Computed values

formula, theory, remark, reaction energy (electronic) [eV], "thermodynamic driving force as ΔG of reaction at 200 °C, each gas at 1 bar [eV]", "thermodynamic driving force as ΔG of reaction at 300 °C, each gas at 1 bar [eV]", "thermodynamic driving force as ΔG of reaction at 400 °C, each gas at 1 bar [eV]"
the reaction Mo((CH3)3CN)2(N(CH3)2)2(g) + 2/3 (CH3)2NNH2(g) → Mo(s) + 8/3 CH3C(CH3)NH(g) + 5/3 HN(CH3)2(g) + CH3NCH2(g), rev-vdW-DF2, "this method missed its lab check, putting depositions too far uphill", 1.82, -1.36, -1.97, -2.58
reaction 4/3 AlH3(N(CH3)3)(g) + 1/2 [RuCl4]2(g) → Ru(s) + 4/3 AlCl3(g) + 4/3 N(CH3)3(g) + 2 H2(g), rev-vdW-DF2, "this method missed its lab check, putting depositions too far uphill", -5.36, -7.17, -7.52, -7.86